Calculated properties

compound, space group, case, functional, formation energy [eV]
SrRh4Ga6, "P-6m2, No. 187", "neutral Ga vacancy (5-fold site), 33-atom supercell, elemental reference states", DFT (r2SCAN), 2.26